compound  system  functional  remark  result
amorphous In-Ga-Zn-O (In:Ga:Zn = 3:2:1)  O atom (bonded to 2 In, 1 Ga and 1 Zn; to 3 In, 1 Ga and 1 Zn without the defect; 3.92 Å from the defect) at interstitial H (charge -1; as a hydroxyl; nearest metals Ga at 2.3 Å, Ga at 2.5 Å, In at 2.6 Å, In at 3.1 Å and In at 3.2 Å)  LAK on r2SCAN geometries  such values missed their lab check; a learned potential made the glass; metals trap two of the electrons, and in HSE06 such forms are almost never as stable as charge +1; includes a lasting rearrangement of the glass  ¹⁷O C_Q 2.46 MHz
amorphous In-Ga-Zn-O (In:Ga:Zn = 2:3:1)  O atom (bonded to 2 In and 1 Ga; 3.34 Å from the defect) at an O vacancy (charge 0; the missing O was bonded to 1 In and 2 Ga; nearest metals Ga at 1.6 Å, Ga at 1.6 Å, In at 2.3 Å, Ga at 3.5 Å and Ga at 3.8 Å)  LAK on r2SCAN geometries  such values missed their lab check; a learned potential made the glass  ¹⁷O C_Q -3.34 MHz
amorphous Ga-Zn oxide (Ga:Zn = 2:1)  O atom (bonded to 1 Ga and 3 Zn; 2.86 Å from the defect) at interstitial H (charge -1; as H on metal; nearest metals Zn at 1.6 Å, Ga at 1.8 Å, Ga at 2.9 Å, Zn at 3.1 Å and Zn at 3.2 Å)  LAK on r2SCAN geometries  such values missed their lab check; a learned potential made the glass; usually not the lowest form at this charge  ¹⁷O C_Q -1.48 MHz
amorphous indium-zinc oxide (1:5 In:Zn)  O atom (bonded to 1 In and 3 Zn; 3.20 Å from the defect) at interstitial H (charge +1; as a hydroxyl; nearest metals In at 2.5 Å, Zn at 2.5 Å, Zn at 2.6 Å, Zn at 2.8 Å and Zn at 2.8 Å)  r2SCAN meta-GGA  such values missed their lab check; a learned potential made the glass; includes a lasting rearrangement of the glass; the sign means little, as η is near 1  ¹⁷O C_Q 3.36 MHz; quadrupolar asymmetry 1
amorphous In-Ga-Zn-O (In:Ga:Zn = 5:1:6)  O atom (bonded to 1 In, 1 Ga and 2 Zn; 3.03 Å from the defect) at an O vacancy holding two H (charge 0; as two H on metals; the missing O was bonded to 4 Zn; nearest metals Zn at 1.9 Å, Zn at 1.9 Å, Zn at 1.9 Å, Zn at 2.2 Å and Ga at 3.5 Å)  HSE06 on r2SCAN geometries  such values missed their lab check; a learned potential made the glass  ¹⁷O C_Q 2.14 MHz
amorphous In-Ga-Zn-O (In:Ga:Zn = 1:3:2)  O atom (bonded to 1 Ga and 2 Zn; 3.90 Å from the defect) at an O vacancy (charge +2; the missing O was bonded to 2 Ga and 1 Zn; nearest metals Ga at 1.9 Å, Zn at 2.6 Å, Ga at 2.6 Å, Ga at 3.3 Å and Zn at 3.4 Å)  r2SCAN meta-GGA  such values missed their lab check; a learned potential made the glass  ¹⁷O C_Q -2.91 MHz; quadrupolar asymmetry 0.81
amorphous indium-zinc oxide (1:1 In:Zn)  O atom (bonded to 1 In and 3 Zn; 2.93 Å from the defect) at an O vacancy holding one H (charge -1; as H on metal; the missing O was bonded to 1 In and 2 Zn; nearest metals Zn at 1.8 Å, In at 2.4 Å, Zn at 2.4 Å, In at 3.4 Å and Zn at 3.7 Å)  LAK on r2SCAN geometries  such values missed their lab check; a learned potential made the glass; it may ionize in a larger cell; metals trap two of the electrons, and in HSE06 such forms are almost never as stable as charge +1  ¹⁷O C_Q -1.71 MHz
amorphous In-Ga-Zn-O (In:Ga:Zn = 1:3:6)  O atom (bonded to 1 Ga and 2 Zn; 2.92 Å from the defect) at interstitial H (charge -1; as H on metal; nearest metals Zn at 1.6 Å, Zn at 1.7 Å, Zn at 2.8 Å, Zn at 2.8 Å and Ga at 2.9 Å)  HSE06 on r2SCAN geometries  such values missed their lab check; a learned potential made the glass; usually not the lowest form at this charge; includes a lasting rearrangement of the glass  ¹⁷O C_Q 3.58 MHz
amorphous In-Ga-Zn-O (In:Ga:Zn = 1:4:1)  O atom (bonded to 1 In and 2 Ga; 3.37 Å from the defect) at an O vacancy (charge +2; the missing O was bonded to 3 Ga; nearest metals Ga at 1.6 Å, Ga at 2.3 Å, Ga at 3.0 Å, Ga at 3.2 Å and Ga at 3.3 Å)  LAK on r2SCAN geometries  such values missed their lab check; a learned potential made the glass; includes a lasting rearrangement of the glass  ¹⁷O C_Q 3.81 MHz
amorphous In-Zn oxide (In:Zn = 2:1)  O atom (neighbours In at 2.07 Å (which has 5 O), In at 2.13 Å (5 O), In at 2.17 Å (5 O), In at 2.42 Å (6 O); 3.99 Å from the defect) at an O vacancy (charge +2; the missing O was bonded to 2 In and 1 Zn; nearest metals Zn at 1.5 Å, In at 2.1 Å, Zn at 2.7 Å, In at 2.9 Å and Zn at 3.1 Å)  r2SCAN meta-GGA  such values missed their lab check; a learned potential made the glass  ¹⁷O C_Q 2.83 MHz; quadrupolar asymmetry 0.52
amorphous In-Ga-Zn oxide (In:Ga:Zn = 2:1:2)  O atom (bonded to 1 In and 3 Zn at 1.89 to 2.18 Å), defect-free, quenched sample 7  HSE06 on r2SCAN geometries  such values missed their lab check; a learned potential made the glass; the sign means little, as η is near 1  ¹⁷O C_Q -1.81 MHz
amorphous In-Zn oxide (In:Zn = 5:1)  O atom (bonded to 2 In and 1 Zn; 2.98 Å from the defect) at interstitial H (charge +1; as a hydroxyl; nearest metals In at 2.5 Å, In at 2.6 Å, In at 2.7 Å, In at 2.8 Å and In at 3.2 Å)  LAK on r2SCAN geometries  such values missed their lab check; a learned potential made the glass  ¹⁷O C_Q 5.90 MHz
amorphous In2O3  O atom (bonded to 4 In; 3.42 Å from the defect) at an O vacancy (charge +2; the missing O was bonded to 3 In; nearest metals In at 2.0 Å, In at 2.1 Å, In at 2.2 Å, In at 3.4 Å and In at 3.6 Å)  LAK on r2SCAN geometries  such values missed their lab check; a learned potential made the glass  ¹⁷O C_Q -1.15 MHz
amorphous indium-gallium oxide (3:1 In:Ga)  O atom (bonded to 3 In and 1 Ga at 1.98 to 2.48 Å), defect-free quenched configuration #7  r2SCAN meta-GGA  such values missed their lab check; a learned potential made the glass  ¹⁷O C_Q -4.21 MHz; quadrupolar asymmetry 0.54
amorphous indium-gallium oxide (1:5 In:Ga)  O atom (neighbours Ga at 1.87 Å (which has 5 O), In at 2.04 Å (4 O), In at 2.07 Å (6 O); 2.73 Å from the defect) at interstitial H (charge -1; as H on metal; nearest metals Ga at 1.6 Å, In at 2.0 Å, In at 3.3 Å, Ga at 3.4 Å and Ga at 3.5 Å)  r2SCAN meta-GGA  such values missed their lab check; a learned potential made the glass; usually not the lowest form at this charge  ¹⁷O C_Q 6.14 MHz; quadrupolar asymmetry 0.28
amorphous indium-gallium oxide (1:1 In:Ga)  O atom (bonded to 4 In; 3.08 Å from the defect) at interstitial H (charge -1; as a hydroxyl; nearest metals Ga at 2.3 Å, Ga at 2.5 Å, In at 2.5 Å, In at 3.2 Å and In at 3.2 Å)  r2SCAN meta-GGA  such values missed their lab check; a learned potential made the glass; metals trap two of the electrons, and in HSE06 such forms are almost never as stable as charge +1; includes a lasting rearrangement of the glass; the sign means little, as η is near 1  ¹⁷O C_Q -2.99 MHz; quadrupolar asymmetry 0.98